First-principles data

| Crystal | Symmetry | System | Theory | Remark | Result |
|---|---|---|---|---|---|
| CuPt-ordered Ga2PAs | R3m | (11-20) surface, 6.0 Å film | r2SCAN | - | electron affinity χ 4.8 eV |
| hcp Pd | P63/mmc | (0001) surface, 13.9 Å film | PBEsol | - | density of states within about 0.2 eV of the Fermi energy 2.411 states/eV per atom |
| Al2Cu | P-3m1 | (10-10) surface, 12.5 Å film | PBE | - | WF 4.1 eV |
| trigonal Ga$_{5}$AlN$_{6}$ | P3m1, no. 156 | Si replacing N (SiN) (site 6 of 6), doped with 5.56% silicon | vdW-DF-cx | doubtful: the moment doesn't fit the electron count, so bands are partly filled on this k-mesh | net μ$_{spin}$ per cell 0.750 Bohr magnetons; maximum local spin moment 0.271 Bohr magnetons |